compound  system  method  remark  result
CF4 adsorbed on fluorinated monoclinic HfO2(-111), with 18.3 F per nm²  coverage 0.76 per nm², intact  RPBE-D3//r²SCAN+rVV10  not checked against measurements; the surface is metastable, as it has a lower form  binding energy to the surface (negative if bound) -0.08 eV
Sn(NMe2)4 adsorbed on dried amorphous SiO2, with strained, exposed Si and 1.4 free OH per nm²  coverage 0.69 per nm², intact  ωB97M-V//r²SCAN+rVV10  the same calculation in r2SCAN+rVV10 missed its lab check; one small patch, and a learned potential made the glass; the surface is metastable, as it has a lower form  binding energy to the surface (negative if bound) -3.41 eV
atom of bromine adsorbed on OH- and H-functionalized Si(100)-2×1 (one of each on every dimer, OH groups aligned on the same side of the row)  coverage 0.85 per nm²  rev-vdW-DF2//r²SCAN+rVV10  not checked against measurements; a self-trapped state could be lower; the gap nearly closes, so it's sensitive to the cell and method  binding energy to the surface (negative if bound) -1.65 eV; adsorption energy with respect to 1/2 Br2(g) -0.40 eV
Mo((CH3)3CN)2(N(CH3)2)2 adsorbed on Mo(321)  -  r²SCAN+rVV10//rev-vdW-DF2  the same calculation in rev-vdW-DF2 missed its lab check; some starts fell apart, so it may be short-lived  ΔE_ads (negative for stable adsorption) -5.31 eV; formation energy relative to Mo(s), CH4(g), NH3(g) and H2(g) 6.69 eV
H2O on amorphous Al2O3 (7.2 F per nm²)  coverage 0.90 per nm², intact  ωB97M-V//r²SCAN+rVV10  not checked against measurements; one small patch, and a learned potential made the glass; the surface is metastable, as it has a lower form; a bond of the surface opens  binding energy to the surface (negative if bound) -1.35 eV
InMe3 adsorbed on Si0.5Ge0.5(100), with OH on each dimer's Si and H on its Ge, on alternate sides of the row  coverage 0.82 per nm², intact  ωB97M-V//r²SCAN+rVV10  not checked against measurements; one random arrangement of the alloy; at best metastable, as a reacted form is lower in r2SCAN+rVV10  binding energy to the surface (negative if bound) -1.08 eV